At the PBEsol+DMFT at 600 K with a fixed double counting, paramagnetic level, Y8CoPd7Sb8 (No. 216) (double counting: fixed, bands: pbesol, kelvin: 600) shows a band gap of the paramagnetic state from DMFT of 0.0 eV, a DMFT mass renormalization of 1.28, an electronic specific heat coefficient γ per formula unit from dynamical mean-field theory of 20.8 mJ/(mol K²), a largest screened local moment along one axis from paramagnetic DMFT of 0.50 μB and a largest instantaneous local magnetic moment along one axis from DMFT of 1.40 μB.
According to r²SCAN+rVV10, MgZrAs2Se6 (P21/c) has an enthalpy of formation of -0.77 eV/atom.